{"formula": "amorphous HfO2 with 6.7 OH/nm²", "case": "HfCl4 adsorbed on a full inhibitor layer of benzoic acid (bound by PhCOOH + OH* → C7H5O2* + H2O; 5.0 per nm²), less one molecule per cell,, 1.19 nm² cell", "xc": "transition-state theory on rev-vdW-DF2//r2SCAN+rVV10", "remark": "not checked against measurements; one patch of a glass that a learned potential made; with estimated vibrations", "log10 of the rate constant of molecular desorption in s⁻¹ (150 °C)": 12.9}
{"formula": "bare TiN(100)", "case": "reaction Hf(OtBu)4 → C16H35HfO4* + H* (by C-H scission, with the H going to the surface's N; Hf(OtBu)4 = tetrakis(tert-butoxo)hafnium), 1.78 nm² cell", "xc": "r2SCAN+rVV10", "remark": "the product is barely a minimum", "length of the new H-N bond in the product [Å]": 1.06}